Computed values

HSE06 ΔSCF on r2SCAN+rVV10 geometries gives a surface Zn atom (bonded to 3 O, and to F of the adsorbate; 1.5 Å below the adsorbate-free surface's top heavy atom) beside the adsorbed product of the step O-H* + WF6 → O-WF5* + HF on hydroxyl-terminated wurtzite ZnO(0001) with bridging OH at a surface density of 5.6 nm⁻² (surface concentration Γ = 0.92 nm⁻²) (remark: its lab check passed, but had no case like this; the slab has an unscreened polarization field; the slab's own field lowers the top's lines by roughly 0.2 eV against the substrate's; its calibration, in a metal, may not carry over; the product may have lower forms) a core-level Zn 2p3/2 binding energy (from the vacuum level of the adsorbate-free surface, calibrated to one measured line) of 1024.26 eV.

r2SCAN ΔSCF on r2SCAN+rVV10 geometries predicts that a surface Zn atom (bonded to 3 O, and to Cl of the adsorbate; 1.7 Å below the adsorbate-free surface's top heavy atom) beside intact adsorbed AlCl3 on bare, unpassivated amorphous InGaZnO4 (surface concentration Γ = 0.86 nm⁻²) (remark: its lab check passed, but had no case like this; one small patch, and a learned potential made the glass; its calibration, in a metal, may not carry over) has a core-level Zn 2p3/2 binding energy (from the vacuum level of the adsorbate-free surface, calibrated to one measured line) of 1027.69 eV.